DFT results

GaSc₅N₆ (space group Cm) by GGA-PBE → calculated energy band gap 1.02 eV
Sr₃HfTi₂O₉ (space group P4/mmm), -1.6% (110) biaxial strain by TPSS → calculated energy band gap 1.91 eV
Ga2AlAs3 (space group P3m1), +2.4% biaxial strain in the (0001) plane by GGA-PBEsol → calculated energy band gap 0.25 eV
Hg4Zn4S7Se (space group P3m1) by HSE06 hybrid DFT → calculated energy band gap 1.05 eV
zirconium monosilicide (space group Cmmm) by DFT-LDA → calculated energy band gap 0.00 eV; vs experiment: ZrSi (B27, Pnma): band gap 0 eV (metallic, no gap)
MoSi2-type Au₂Al (space group I4/mmm), under 12 GPa pressure by WC → calculated energy band gap 0.00 eV; vs experiment: Au2Al (phase not stated) at ambient pressure: band gap 0 eV (metallic, no gap)
MgSnZn2O4 (space group Cm), +4.5% uniaxial strain along [001] by HSE06@PBE → calculated energy band gap 1.92 eV
NaCl-type calcium monoselenide, -1.2% strain applied along the [111] axis by GW (G0W0@PBE) → calculated energy band gap 3.52 eV; vs experiment: unstrained CaSe (NaCl structure, Fm-3m): band gap 3.85 eV (2 K, indirect, X-Gamma)
Li₂VNbO₆ (space group R3) by HSEsol → calculated energy band gap 3.92 eV
WVO₄ (space group I4̄m2) by GGA-PBEsol → calculated energy band gap 0.00 eV
LiSbO₂ (space group C2/c) by HSE06@PBE → calculated energy band gap 1.42 eV
In₂GaP₂As (space group P3m1) by HSE03 → calculated energy band gap 1.01 eV